r2SCAN+rVV10 gives zinc indium selenide (R3m) a nearest neighbours (Zn–Se) of 2.41 Å and a nearest neighbours (In–Se) of 2.56 Å.